DFT results

Crystal, Symmetry, Case, Theory, Result, measured
SnTi₂Sr₃O₉, P3̄m1, -, DD-r2SCANH, computed widest gap near the Fermi level 4.818 eV; computed gap between filled and empty levels 4.818 eV, -
Ba2LaTaO6, C2/m, "Cs substituting for Ba, 1 in 8", HSE06, computed widest gap near the Fermi level 4.774 eV; computed gap between filled and empty levels 0.000 eV; net spin moment of the cell 1 μB; largest spin moment on one atom 0.158 μB, -
hexagonal cadmium selenide, -, -, TASK, computed widest gap near the Fermi level 2.024 eV; computed gap between filled and empty levels 2.024 eV, "band gap 1.74 eV (α, 298 K)"
germanium monosulfide, -, "neutral V_S center in a sheet, 32-atom host supercell", HSE06, computed widest gap near the Fermi level 1.773 eV; computed gap between filled and empty levels 1.773 eV, -